Computed values

[r²SCAN+rVV10] La6Cu6O17 (space group C2/m): mass per unit volume = 6.10 g/cm^3, energy relative to the most stable decomposition products = 92 meV per atom, atomization energy per atom = 5.68 eV per atom, electronic DOS g(E_F) = 0.14 per eV per atom
[the study of adsorption in HSE06+D4 (starting from r²SCAN+rVV10's structures)] NbSeBr3 (space group P2/c, #13), (010) surface plane: energy of adsorption of hydrogen from D4-corrected HSE06 = 1.18 eV